NbVGeC (P3̄m1) | DFT (r2SCAN) | interband part of Im ε(ω) at a photon energy of 0.5 eV 52 | interband part of Im ε(ω) at a photon energy of 0.75 eV 49 | interband part of Im ε(ω) at a photon energy of 1 eV 47 | interband part of Im ε(ω) at a photon energy of 1.25 eV 39 | interband part of Im ε(ω) at a photon energy of 1.5 eV 26 | interband part of Im ε(ω) at a photon energy of 2 eV 18
La₂Pt₉Ga (Cmmm) | DFT (r2SCAN) | interband part of Im ε(ω) at a photon energy of 0.5 eV 72 | interband part of Im ε(ω) at a photon energy of 0.75 eV 53 | interband part of Im ε(ω) at a photon energy of 1 eV 43 | interband part of Im ε(ω) at a photon energy of 1.25 eV 42 | interband part of Im ε(ω) at a photon energy of 1.5 eV 34 | interband part of Im ε(ω) at a photon energy of 2 eV 26
Sc₆Mg₂CN (Fm3̄m) | DFT (r2SCAN) | interband part of Im ε(ω) at a photon energy of 0.5 eV 19 | interband part of Im ε(ω) at a photon energy of 0.75 eV 17 | interband part of Im ε(ω) at a photon energy of 1 eV 14 | interband part of Im ε(ω) at a photon energy of 1.25 eV 11 | interband part of Im ε(ω) at a photon energy of 1.5 eV 15 | interband part of Im ε(ω) at a photon energy of 2 eV 16
Ag₂ZnGa₃ (C2/m) | DFT (r2SCAN) | interband part of Im ε(ω) at a photon energy of 3 eV 9.1 | interband part of Im ε(ω) at a photon energy of 5 eV 3.2
LaNi₂Al₁₀ (Cmcm) | DFT (r2SCAN) | interband part of Im ε(ω) at a photon energy of 3 eV 18 | interband part of Im ε(ω) at a photon energy of 5 eV 6.9
SrPdAu11 (C2/m) | DFT (r2SCAN) | interband part of Im ε(ω) at a photon energy of 3 eV 10 | interband part of Im ε(ω) at a photon energy of 5 eV 5.2
RbAg₄Br₇ (Immm) | r2SCAN+rVV10 | interband part of Im ε(ω) at a photon energy of 3 eV 0.17 | interband part of Im ε(ω) at a photon energy of 5 eV 2.6
HfCd2In (P4/mmm) | DFT (r2SCAN) | interband part of Im ε(ω) at a photon energy of 0.5 eV 17 | interband part of Im ε(ω) at a photon energy of 0.75 eV 18 | interband part of Im ε(ω) at a photon energy of 1 eV 18 | interband part of Im ε(ω) at a photon energy of 1.25 eV 17 | interband part of Im ε(ω) at a photon energy of 1.5 eV 17 | interband part of Im ε(ω) at a photon energy of 2 eV 25
Sr2NiCuGa2 (Ibam) | DFT (r2SCAN) | interband part of Im ε(ω) at a photon energy of 0.5 eV 54 | interband part of Im ε(ω) at a photon energy of 0.75 eV 22 | interband part of Im ε(ω) at a photon energy of 1 eV 18 | interband part of Im ε(ω) at a photon energy of 1.25 eV 28 | interband part of Im ε(ω) at a photon energy of 1.5 eV 16 | interband part of Im ε(ω) at a photon energy of 2 eV 12
Mg2AgAu2 (P4/mbm) | DFT (r2SCAN) | interband part of Im ε(ω) at a photon energy of 0.5 eV 98 | interband part of Im ε(ω) at a photon energy of 0.75 eV 62 | interband part of Im ε(ω) at a photon energy of 1 eV 34 | interband part of Im ε(ω) at a photon energy of 1.25 eV 22 | interband part of Im ε(ω) at a photon energy of 1.5 eV 21 | interband part of Im ε(ω) at a photon energy of 2 eV 9.6
Rh2TaGe (I4/mmm) | DFT (r2SCAN) | interband part of Im ε(ω) at a photon energy of 0.5 eV 27 | interband part of Im ε(ω) at a photon energy of 0.75 eV 24 | interband part of Im ε(ω) at a photon energy of 1 eV 32 | interband part of Im ε(ω) at a photon energy of 1.25 eV 26 | interband part of Im ε(ω) at a photon energy of 1.5 eV 24 | interband part of Im ε(ω) at a photon energy of 2 eV 23
PdCu₂Au₉ (P4/mmm) | DFT (r2SCAN) | interband part of Im ε(ω) at a photon energy of 0.5 eV 42 | interband part of Im ε(ω) at a photon energy of 0.75 eV 15 | interband part of Im ε(ω) at a photon energy of 1 eV 7.0 | interband part of Im ε(ω) at a photon energy of 1.25 eV 5.2 | interband part of Im ε(ω) at a photon energy of 1.5 eV 6.2 | interband part of Im ε(ω) at a photon energy of 2 eV 8.0
Y₂Co₂NiB₆ (Cmmm) | DFT (r2SCAN) | interband part of Im ε(ω) at a photon energy of 3 eV 11 | interband part of Im ε(ω) at a photon energy of 5 eV 6.2
Sr2Au3GaAl4 (P-4m2) | DFT (r2SCAN) | interband part of Im ε(ω) at a photon energy of 3 eV 7.5 | interband part of Im ε(ω) at a photon energy of 5 eV 5.6
NiCuZnGa (P4mm) | DFT (r2SCAN) | interband part of Im ε(ω) at a photon energy of 3 eV 12 | interband part of Im ε(ω) at a photon energy of 5 eV 9.7
Ta₃Nb₄Au (Pmmm) | DFT (r2SCAN) | interband part of Im ε(ω) at a photon energy of 3 eV 15 | interband part of Im ε(ω) at a photon energy of 5 eV 15
Sc2Pd6Ga (R-3m) | DFT (r2SCAN) | interband part of Im ε(ω) at a photon energy of 0.5 eV 34 | interband part of Im ε(ω) at a photon energy of 0.75 eV 28 | interband part of Im ε(ω) at a photon energy of 1 eV 19 | interband part of Im ε(ω) at a photon energy of 1.25 eV 23 | interband part of Im ε(ω) at a photon energy of 1.5 eV 26 | interband part of Im ε(ω) at a photon energy of 2 eV 27
Sc3Mg7 (C2/m) | DFT (r2SCAN) | interband part of Im ε(ω) at a photon energy of 0.5 eV 77 | interband part of Im ε(ω) at a photon energy of 0.75 eV 48 | interband part of Im ε(ω) at a photon energy of 1 eV 32 | interband part of Im ε(ω) at a photon energy of 1.25 eV 27 | interband part of Im ε(ω) at a photon energy of 1.5 eV 23 | interband part of Im ε(ω) at a photon energy of 2 eV 18
Li3Ba2HgSb4 (P-4m2) | r2SCAN+rVV10 | interband part of Im ε(ω) at a photon energy of 0.5 eV 6.5 | interband part of Im ε(ω) at a photon energy of 0.75 eV 2.7 | interband part of Im ε(ω) at a photon energy of 1 eV 3.6 | interband part of Im ε(ω) at a photon energy of 1.25 eV 4.0 | interband part of Im ε(ω) at a photon energy of 1.5 eV 4.2 | interband part of Im ε(ω) at a photon energy of 2 eV 7.4
Zr₆IrSn (Pm3̄) | DFT (r2SCAN) | interband part of Im ε(ω) at a photon energy of 3 eV 11 | interband part of Im ε(ω) at a photon energy of 5 eV 8.6
HfPt₉Zn₂ (P4/mmm) | DFT (r2SCAN) | interband part of Im ε(ω) at a photon energy of 3 eV 16 | interband part of Im ε(ω) at a photon energy of 5 eV 8.6
Sc3In2Se6 (C2/m) | r2SCAN+rVV10 | interband part of Im ε(ω) at a photon energy of 0.5 eV 4.2 | interband part of Im ε(ω) at a photon energy of 0.75 eV 2.0 | interband part of Im ε(ω) at a photon energy of 1 eV 0.79 | interband part of Im ε(ω) at a photon energy of 1.25 eV 1.4 | interband part of Im ε(ω) at a photon energy of 1.5 eV 3.0 | interband part of Im ε(ω) at a photon energy of 2 eV 4.3
BaSrCuAl (R3m) | r2SCAN+rVV10 | interband part of Im ε(ω) at a photon energy of 0.5 eV 53 | interband part of Im ε(ω) at a photon energy of 0.75 eV 45 | interband part of Im ε(ω) at a photon energy of 1 eV 40 | interband part of Im ε(ω) at a photon energy of 1.25 eV 26 | interband part of Im ε(ω) at a photon energy of 1.5 eV 18 | interband part of Im ε(ω) at a photon energy of 2 eV 7.4
Sr₃Zn₂Ga (P4/mmm) | DFT (r2SCAN) | interband part of Im ε(ω) at a photon energy of 0.5 eV 77 | interband part of Im ε(ω) at a photon energy of 0.75 eV 41 | interband part of Im ε(ω) at a photon energy of 1 eV 24 | interband part of Im ε(ω) at a photon energy of 1.25 eV 14 | interband part of Im ε(ω) at a photon energy of 1.5 eV 12 | interband part of Im ε(ω) at a photon energy of 2 eV 11
La₂Ag₄Zn₃In (P4̄m2) | DFT (r2SCAN) | interband part of Im ε(ω) at a photon energy of 3 eV 7.4 | interband part of Im ε(ω) at a photon energy of 5 eV 5.4
SrGa3 (P63/mmc) | DFT (r2SCAN) | interband part of Im ε(ω) at a photon energy of 0.5 eV 83 | interband part of Im ε(ω) at a photon energy of 0.75 eV 40 | interband part of Im ε(ω) at a photon energy of 1 eV 32 | interband part of Im ε(ω) at a photon energy of 1.25 eV 21 | interband part of Im ε(ω) at a photon energy of 1.5 eV 21 | interband part of Im ε(ω) at a photon energy of 2 eV 16
MgZnAl (P6̄2m) | DFT (r2SCAN) | interband part of Im ε(ω) at a photon energy of 3 eV 12 | interband part of Im ε(ω) at a photon energy of 5 eV 2.2
La₃Rh₉B₂As (P3̄m1) | DFT (r2SCAN) | interband part of Im ε(ω) at a photon energy of 0.5 eV 9.1 | interband part of Im ε(ω) at a photon energy of 0.75 eV 12 | interband part of Im ε(ω) at a photon energy of 1 eV 17 | interband part of Im ε(ω) at a photon energy of 1.25 eV 29 | interband part of Im ε(ω) at a photon energy of 1.5 eV 35 | interband part of Im ε(ω) at a photon energy of 2 eV 21
ZrSnGe (Cmcm) | DFT (r2SCAN) | interband part of Im ε(ω) at a photon energy of 0.5 eV 64 | interband part of Im ε(ω) at a photon energy of 0.75 eV 43 | interband part of Im ε(ω) at a photon energy of 1 eV 31 | interband part of Im ε(ω) at a photon energy of 1.25 eV 30 | interband part of Im ε(ω) at a photon energy of 1.5 eV 28 | interband part of Im ε(ω) at a photon energy of 2 eV 30
SrCaCuGe2Si (Fmmm) | DFT (r2SCAN) | interband part of Im ε(ω) at a photon energy of 3 eV 12 | interband part of Im ε(ω) at a photon energy of 5 eV 7.2
SrLaCuSi₃ (Fmmm) | DFT (r2SCAN) | interband part of Im ε(ω) at a photon energy of 0.5 eV 17 | interband part of Im ε(ω) at a photon energy of 0.75 eV 16 | interband part of Im ε(ω) at a photon energy of 1 eV 16 | interband part of Im ε(ω) at a photon energy of 1.25 eV 13 | interband part of Im ε(ω) at a photon energy of 1.5 eV 15 | interband part of Im ε(ω) at a photon energy of 2 eV 13
Ba4Bi3InO12 (Im-3m) | DFT (r2SCAN) | interband part of Im ε(ω) at a photon energy of 0.5 eV 32 | interband part of Im ε(ω) at a photon energy of 0.75 eV 10 | interband part of Im ε(ω) at a photon energy of 1 eV 2.8 | interband part of Im ε(ω) at a photon energy of 1.25 eV 1.3 | interband part of Im ε(ω) at a photon energy of 1.5 eV 0.93 | interband part of Im ε(ω) at a photon energy of 2 eV 0.24